{"formula": "Cu (copper)", "sg": "Fm3̄m, cubic", "case": "pair of substitutional W and Cl atoms on the Cu sublattice, 108-site supercell, 4.55 Å apart, on lattice sites 4.37 Å apart, sharing 2 host neighbours", "xc": "r²SCAN", "closest Cl-Cu contact [Å]": 2.50, "displacement of Cl from the ideal lattice site [Å]": 0.16}
{"formula": "bare tungsten(110)", "case": "(cyclopentadienyl)tris(dimethylamido)hafnium adsorbed on a full inhibitor layer of 3-hexyne (bound by hexyne → C6H9* + ½ H2; 3.4 per nm²), 1.48 nm² cell, gas at 10 Pa", "xc": "transition-state theory on r2SCAN+rVV10", "remark": "not checked against measurements; with estimated vibrations", "log10 of the equilibrium site occupancy (fraction of sites) by the intact molecule at 250 °C, neglecting reactions": -8.2}
{"formula": "wurtzite Al₀.₇₅Sc₀.₂₅N carrying Mg on the cation sublattice at 4.17% site occupancy and O on the anion sublattice at 4.17% site occupancy", "case": "stress-free, one quasi-random Al34Sc12Mg2N46O2 cell", "xc": "GGA-PBEsol", "remark": "the same calculation in r2SCAN+rVV10 missed its lab check", "ε∞ perpendicular to c": 5.15, "ε∞ (E ∥ c)": 5.40}
{"formula": "the gas-phase dissociative ionization e⁻ + Rh(hfac)(CO) → Rh(CO) + hfac⁺ (rearranged) + 2 e⁻", "case": "hfac: hexafluoroacetylacetonato", "xc": "PBE0-D3(BJ)//ωB97X-D3(BJ)", "remark": "not checked against measurements", "thermodynamic energy threshold E_thr at 0 K [eV]": 13.71}